the reaction HCOOH* → HCO* + OH* on Mo(321) precovered with 7.2 Cl per nm², 1.11 nm² cell | rev-vdW-DF2 (remark: not checked against measurements; the layer rearranges into a higher form than its reference, and a lower one may exist) | surface reaction energy ΔE, each adsorbate in its own cell: -1.54 eV
hydroxylated α-cristobalite SiO2(101) (single silanols, 4.9 OH/nm²), reaction O-SiH2I* + H2O2 → O-SiHI(OH)* + H2O (oxidant's insertion; following O-H* + SiH2I2 → O-SiH2I* + HI; the grafted Si is bonded to one O of the surface), 1.63 nm² cell | rev-vdW-DF2//r2SCAN+rVV10 (remark: not checked against measurements; other bonds change too) | ΔE_rxn (separated reactants → separated products): -4.68 eV | ΔE (separated reactants → adsorbed products, before desorption): -5.38 eV | energy change on desorption of the product molecule (adsorbed → gas): 0.70 eV
*PF2 → *PF + *F on Mo5Si3(110) (Si-terminated) | optB88-vdW//rev-vdW-DF2 (remark: not checked against measurements) | surface reaction energy ΔE, each adsorbate in its own cell: -0.08 eV
(100) facet of LiF, ligand transfer F* + Hacac → acac* + HF, which hands acac to a top Li atom (originally bonded to 5 F), 1.18 nm² cell | rev-vdW-DF2//r2SCAN+rVV10 (remark: not checked against measurements; other bonds change too; the ligand ends on another atom) | ΔE_rxn (separated reactants → separated products): 1.06 eV